DFT results

transition-state theory on rev-vdW-DF2//r2SCAN+rVV10 predicts that the reaction O-H* + Mo(NMe2)4 → O-Mo(NMe2)3* + HNMe2 (Mo(NMe2)4 = tetrakis(dimethylamido)molybdenum) at a full inhibitor layer of bis(dimethylamino)dimethylsilane (bound by SiMe2(NMe2)2 + H* → SiC4H12N* + C2H7N; 1.8 per nm²) on amorphous Al2O3 with 7.2 OH/nm² (1.11 nm² cell, gas at 10 Pa) (remark: not checked against measurements; from a constrained structure, not a true saddle; one patch of a glass that a learned potential made; the slab has a lower form; with estimated vibrations) has a Arrhenius activation energy of the reaction from the adsorbed state (250 °C) of 1.31 eV, a log10 of the rate constant of the reaction from the adsorbed state in s⁻¹ (250 °C) of -3.2 and a log10 of the reaction probability per collision (250 °C) of -17.6.